Simulation summary

## low-density amorphous structure of InGaZnO4 at 4.75 grams per cubic centimetre, O atom (bonded to 2 In and 2 Ga at 1.89 to 2.34 Å), sample 6, generated by quenching, no defect introduced
HSE06 on r2SCAN geometries results
remark: such values missed their lab check; a learned potential made the glass
quadrupole coupling C_Q of ¹⁷O: 1.90 MHz